{"compound": "intermediate in the aqueous cleavage of the Ge-H bond of Ge(OH)3-H by water", "system": "3 further explicit waters, in pure water, associative path; at this point: adduct", "method": "ωB97M-V/SMD//B3LYP-D4", "WBI of the Ge–H bond to the leaving group": 0.86, "net atomic charge of the germanium centre from intrinsic atomic orbitals [e]": 1.45, "partial charge on the leaving hydrogen from intrinsic atomic orbital analysis [e]": -0.14}
{"compound": "4H-CSi", "space_group": "P6₃mc, #186", "system": "N_{C}–Vac_{C} complex, in its lowest form at each charge", "method": "DFT-HSE06", "remark": "not checked against measurements", "change in defect formation energy at -1.5% volumetric strain under hydrostatic deformation, charge state -1, Fermi level at the VBM [meV]": -48, "change in defect formation energy at +1.5% volumetric strain under hydrostatic deformation, charge state -1, Fermi level at the VBM [meV]": 33, "formation enthalpy change of the defect in charge state -1 with -2% equibiaxial strain in the (001) plane, Fermi energy at the valence-band edge [meV]": -617, "formation enthalpy change of the defect in charge state -1 with +2% equibiaxial strain in the (001) plane, Fermi energy at the valence-band edge [meV]": 321, "formation enthalpy change of the defect in charge state -1 with uniaxial loading along [100] to -1% strain, preferred orientation, Fermi energy at the valence-band edge [meV]": -257, "formation enthalpy change of the defect in charge state -1 with uniaxial loading along [100] to +1% strain, preferred orientation, Fermi energy at the valence-band edge [meV]": -111}